Computed values

rhombohedral MoS2, freestanding sheet, 1L by PBE+D3(BJ) → electron affinity 4.14 eV [experiment: MoS2 (P63/mmc): electron affinity = 4 eV]
CoLiF4 (010) in P2_1/c, no. 14, thickness t = 4.8 Å by PBE+U (remark: not the ground state) → ionization potential (IP) 8.74 eV
Mn2MgO4 in I4_1/a, no. 88, N on the O site (N_O), 12.5% N doping by DFT-r2SCAN (remark: not the ground state; doubtful: the cell's symmetry or starting geometry may have kept it from a lower structure) → unit cell dimension a 5.961 angstrom, c 8.359 angstrom, doped-site bond distance d_avg, averaged over the 3 nearest neighbours 1.924 angstrom, relative change in volume per atom -1.619 %
BiSb in R3m, (11-20) surface, 11.1 Å film by DFT-PBE → electron affinity 4.10 eV
MoTaS3Se in P3m1, no. 156, I on the S site (I_S) (site 1 of 3), on 1 of 12 sublattice sites by PET-OMat-S (machine-learned potential) (remark: doubtful: it includes the strain energy of another functional's geometry) → ΔE_sub 0.61 eV
TaMoSTe3 in P3m1, no. 156 by PBE+D3(BJ) → unit cell dimension a 3.470 angstrom, c 13.25 angstrom
alpha-Li2O (110), thickness t = 4.9 Å by HSE06@PBE → ionization potential (IP) 5.99 eV
CoRu2Mo in P4/mmm, no. 123, neutral Mo vacancy (V_Mo), supercell size: 32 atoms by DFT-PBE → mean radial shift ⟨Δr⟩ of the defect's first neighbours (negative if inward) -0.020 angstrom, largest displacement of a host atom 0.042 angstrom
wurtzite MgSe in P63mc, (10-10) surface, 7.3 Å film by DFT (LDA) → electron affinity 3.77 eV
Mn2TiSnO6 in R3, Bi substituting for Ti, 1 in 4 by DFT-HSE06 → calculated widest DOS gap near the Fermi level EF 1.868 eV, calculated occupied-unoccupied gap 0.318 eV, net spin magnetisation per cell 1 μ_B, largest atomic spin magnetic moment 4.210 μ_B
Nb2Zr (010) in Fmmm, no. 69, thickness t = 4.9 Å by r²SCAN+SOC → work function φ 4.41 eV
3C-SiC in F-43m, (110) surface, 9.3 Å film, hydrogen-capped by HSE06@PBE → calculated lowest direct bandgap 2.989 eV [experiment: bulk SiC (cubic, F-43m): smallest direct gap = 6.0 eV (300 K)]